First-principles data

r2SCAN with half a core hole run on amorphous InGaZnO4 (cooled at 3 K/ps), O atom (of a hydroxyl; neighbours Zn at 1.97 Å (which has 4 O), Zn at 2.05 Å (4 O), In at 2.23 Å (6 O); H at 0.988 Å; 0.99 Å from the defect) at interstitial H (charge +1; as a hydroxyl; nearest metals In at 2.3 Å, Zn at 2.4 Å, Zn at 2.4 Å, Ga at 2.7 Å and In at 2.8 Å) (remark: such values missed their lab check; a learned potential made the glass; includes a lasting rearrangement of the glass) finished: defect-induced shift of the same atom's O K-edge onset = 2.33 eV, O K-edge NEXAFS centroid shift referenced to the same atom without the defect = 1.40 eV
LAK with a full core hole on r2SCAN geometries run on amorphous oxide with a metal composition of In:Ga:Zn = 4:2:3, O atom (neighbours In at 2.16 Å (which has 5 O), In at 2.27 Å (5 O), In at 2.29 Å (6 O), In at 2.38 Å (6 O); 2.02 Å from the defect) at an O vacancy (charge +2; the missing O was bonded to 3 In and 1 Ga; nearest metals In at 2.0 Å, In at 2.4 Å, In at 2.7 Å, Ga at 2.9 Å and In at 3.2 Å) (remark: such values missed their lab check; a learned potential made the glass) finished: defect-induced shift of the same atom's O K-edge onset = -0.27 eV, O K-edge NEXAFS centroid shift referenced to the same atom without the defect = -0.38 eV
r2SCAN with a full core hole run on a-In-Ga-O (cation ratio In:Ga = 3:1), O atom (of a hydroxyl; neighbours In at 2.08 Å (which has 5 O), In at 2.19 Å (6 O); H at 0.970 Å; 0.97 Å from the defect) at interstitial H (charge +1; as a hydroxyl; nearest metals In at 2.6 Å, In at 2.6 Å, Ga at 2.8 Å, In at 2.8 Å and In at 3.2 Å) (remark: such values missed their lab check; a learned potential made the glass; includes a lasting rearrangement of the glass) finished: defect-induced shift of the same atom's O K-edge onset = 1.83 eV, O K-edge NEXAFS centroid shift referenced to the same atom without the defect = 0.84 eV
r2SCAN with a full core hole run on a-In-Ga-O (cation ratio In:Ga = 1:1), O atom (neighbours Ga at 1.84 Å (which has 4 O), Ga at 1.92 Å (4 O), In at 2.09 Å (5 O); 2.4 Å from the defect) at an O vacancy (charge +2; the missing O was bonded to 2 In and 1 Ga; nearest metals In at 2.2 Å, In at 2.2 Å, Ga at 2.3 Å, Ga at 3.5 Å and Ga at 3.5 Å) (remark: such values missed their lab check; a learned potential made the glass) finished: defect-induced shift of the same atom's O K-edge onset = -0.29 eV, O K-edge NEXAFS centroid shift referenced to the same atom without the defect = -0.21 eV
r2SCAN with a full core hole run on amorphous In-Ga-Zn oxide (In:Ga:Zn = 3:1:2), O atom (neighbours Zn at 1.79 Å (which has 3 O), In at 2.06 Å (5 O), In at 2.06 Å (5 O); 3.19 Å from the defect) at an O vacancy (charge +2; the missing O was bonded to 2 In, 1 Ga and 1 Zn; nearest metals In at 2.1 Å, In at 2.3 Å, Ga at 2.4 Å, Zn at 2.9 Å and Ga at 3.3 Å) (remark: such values missed their lab check; a learned potential made the glass; includes a lasting rearrangement of the glass) finished: defect-induced shift of the same atom's O K-edge onset = 0.06 eV, O K-edge NEXAFS centroid shift referenced to the same atom without the defect = 0.25 eV
r2SCAN with half a core hole run on a-In-Zn-O (cation ratio In:Zn = 1:3), O atom (of a hydroxyl; neighbours Zn at 2.05 Å (which has 4 O), Zn at 2.09 Å (4 O), Zn at 2.13 Å (5 O); H at 0.968 Å; 0.97 Å from the defect) at interstitial H (charge +1; as a hydroxyl; nearest metals Zn at 2.3 Å, Zn at 2.4 Å, Zn at 2.5 Å, Zn at 2.6 Å and Zn at 2.7 Å) (remark: such values missed their lab check; a learned potential made the glass) finished: defect-induced shift of the same atom's O K-edge onset = 2.11 eV, O K-edge NEXAFS centroid shift referenced to the same atom without the defect = 1.13 eV
LAK with a full core hole on r2SCAN geometries run on In₂O₃ (amorphous), O atom (of a hydroxyl; neighbours In at 2.18 Å (which has 5 O), In at 2.19 Å (5 O), In at 2.29 Å (7 O); H at 1.001 Å; 1.0 Å from the defect) at interstitial H (charge +1; as a hydroxyl; nearest metals In at 2.5 Å, In at 2.5 Å, In at 2.7 Å, In at 2.8 Å and In at 2.9 Å) (remark: such values missed their lab check; a learned potential made the glass) finished: defect-induced shift of the same atom's O K-edge onset = 2.30 eV, O K-edge NEXAFS centroid shift referenced to the same atom without the defect = 1.24 eV
r2SCAN with half a core hole run on amorphous oxide with a metal composition of In:Ga:Zn = 1:1:4, O atom (neighbours Ga at 1.89 Å (which has 4 O), Zn at 1.96 Å (4 O), Zn at 2.04 Å (4 O), Zn at 2.09 Å (5 O); 2.46 Å from the defect) at an O vacancy (charge +2; the missing O was bonded to 1 In and 3 Zn; nearest metals Zn at 2.0 Å, Zn at 2.3 Å, In at 2.4 Å, Zn at 2.6 Å and Zn at 3.3 Å) (remark: such values missed their lab check; a learned potential made the glass) finished: defect-induced shift of the same atom's O K-edge onset = 0.28 eV, O K-edge NEXAFS centroid shift referenced to the same atom without the defect = -0.25 eV
LAK with a full core hole on r2SCAN geometries run on amorphous In-Ga-Zn oxide (In:Ga:Zn = 2:1:1), O atom (of a hydroxyl; neighbours Zn at 1.97 Å (which has 4 O), Zn at 2.02 Å (4 O), In at 2.24 Å (6 O); H at 1.006 Å; 1.01 Å from the defect) at interstitial H (charge +1; as a hydroxyl; nearest metals Zn at 2.2 Å, Ga at 2.4 Å, Zn at 2.4 Å, In at 2.6 Å and In at 2.8 Å) (remark: such values missed their lab check; a learned potential made the glass) finished: defect-induced shift of the same atom's O K-edge onset = 2.26 eV, O K-edge NEXAFS centroid shift referenced to the same atom without the defect = 1.15 eV
r2SCAN with half a core hole run on amorphous oxide with a metal composition of In:Ga:Zn = 1:3:6, O atom (neighbours Ga at 1.84 Å (which has 4 O), Zn at 2.04 Å (4 O), Zn at 2.06 Å (4 O), In at 2.20 Å (6 O); 3.68 Å from the defect) at an O vacancy (charge +2; the missing O was bonded to 2 In, 1 Ga and 1 Zn; nearest metals In at 2.0 Å, Zn at 2.2 Å, Ga at 2.3 Å, In at 2.7 Å and Zn at 3.3 Å) (remark: such values missed their lab check; a learned potential made the glass; includes a lasting rearrangement of the glass) finished: defect-induced shift of the same atom's O K-edge onset = 0.13 eV, O K-edge NEXAFS centroid shift referenced to the same atom without the defect = 0.25 eV
LAK with a full core hole on r2SCAN geometries run on amorphous oxide with a metal composition of In:Ga:Zn = 4:1:1, O atom (neighbours Ga at 1.81 Å (which has 4 O), In at 2.18 Å (6 O), In at 2.20 Å (5 O); 2.52 Å from the defect) at an O vacancy (charge +2; the missing O was bonded to 3 In and 1 Ga; nearest metals In at 2.2 Å, Ga at 2.2 Å, In at 2.4 Å, In at 2.7 Å and Zn at 3.0 Å) (remark: such values missed their lab check; a learned potential made the glass; includes a lasting rearrangement of the glass) finished: defect-induced shift of the same atom's O K-edge onset = -0.61 eV, O K-edge NEXAFS centroid shift referenced to the same atom without the defect = -0.29 eV
r2SCAN with a full core hole run on Ga₂O₃ (amorphous), O atom (of a hydroxyl; neighbours Ga at 1.89 Å (which has 4 O), Ga at 1.99 Å (5 O); H at 0.985 Å; 0.98 Å from the defect) at interstitial H (charge +1; as a hydroxyl; nearest metals Ga at 2.4 Å, Ga at 2.5 Å, Ga at 2.8 Å, Ga at 3.3 Å and Ga at 3.3 Å) (remark: such values missed their lab check; a learned potential made the glass; includes a lasting rearrangement of the glass) finished: defect-induced shift of the same atom's O K-edge onset = 1.89 eV, O K-edge NEXAFS centroid shift referenced to the same atom without the defect = 0.83 eV
r2SCAN with half a core hole run on amorphous oxide with a metal composition of In:Ga:Zn = 5:1:6, O atom (of a hydroxyl; neighbours In at 2.10 Å (which has 4 O), In at 2.26 Å (6 O); H at 0.979 Å; 0.98 Å from the defect) at interstitial H (charge +1; as a hydroxyl; nearest metals Zn at 2.5 Å, Zn at 2.6 Å, In at 2.6 Å, In at 2.6 Å and In at 2.8 Å) (remark: such values missed their lab check; a learned potential made the glass) finished: defect-induced shift of the same atom's O K-edge onset = 1.81 eV, O K-edge NEXAFS centroid shift referenced to the same atom without the defect = 1.23 eV
LAK with a full core hole on r2SCAN geometries run on amorphous oxide with a metal composition of In:Ga:Zn = 10:1:1, O atom (neighbours Zn at 1.94 Å (which has 4 O), Ga at 1.99 Å (5 O), In at 2.19 Å (6 O), In at 2.37 Å (6 O); 1.52 Å from the defect) at an O vacancy (charge +2; the missing O was bonded to 3 In and 1 Zn; nearest metals Zn at 2.1 Å, In at 2.2 Å, In at 2.3 Å, In at 2.3 Å and Ga at 3.4 Å) (remark: such values missed their lab check; a learned potential made the glass) finished: defect-induced shift of the same atom's O K-edge onset = 0.26 eV, O K-edge NEXAFS centroid shift referenced to the same atom without the defect = -0.35 eV
r2SCAN with half a core hole run on amorphous oxide with a metal composition of In:Ga:Zn = 2:2:1, O atom (of a hydroxyl; neighbours Zn at 1.99 Å (which has 4 O), In at 2.16 Å (6 O), In at 2.51 Å (6 O); H at 0.971 Å; 0.97 Å from the defect) at interstitial H (charge +1; as a hydroxyl; nearest metals Zn at 2.3 Å, In at 2.5 Å, Zn at 2.6 Å, In at 2.6 Å and In at 2.8 Å) (remark: such values missed their lab check; a learned potential made the glass) finished: defect-induced shift of the same atom's O K-edge onset = 2.34 eV, O K-edge NEXAFS centroid shift referenced to the same atom without the defect = 1.41 eV
LAK with a full core hole on r2SCAN geometries run on amorphous oxide with a metal composition of In:Ga:Zn = 3:1:1, O atom (neighbours In at 2.12 Å (which has 6 O), In at 2.14 Å (6 O), In at 2.18 Å (5 O), In at 2.28 Å (4 O); 3.66 Å from the defect) at an O vacancy (charge 0; the missing O was bonded to 3 In; nearest metals In at 1.7 Å, In at 2.0 Å, In at 2.6 Å, Zn at 3.3 Å and In at 3.6 Å) (remark: such values missed their lab check; a learned potential made the glass) finished: defect-induced shift of the same atom's O K-edge onset = -0.09 eV, O K-edge NEXAFS centroid shift referenced to the same atom without the defect = 0.02 eV
r2SCAN with half a core hole run on a-In-Zn-O (cation ratio In:Zn = 1:1), O atom (of a hydroxyl; neighbours Zn at 2.04 Å (which has 4 O), Zn at 2.05 Å (4 O), In at 2.24 Å (6 O); H at 0.970 Å; 0.97 Å from the defect) at interstitial H (charge +1; as a hydroxyl; nearest metals Zn at 2.5 Å, Zn at 2.5 Å, In at 2.8 Å, In at 2.9 Å and In at 3.1 Å) (remark: such values missed their lab check; a learned potential made the glass) finished: defect-induced shift of the same atom's O K-edge onset = 2.74 eV, O K-edge NEXAFS centroid shift referenced to the same atom without the defect = 1.71 eV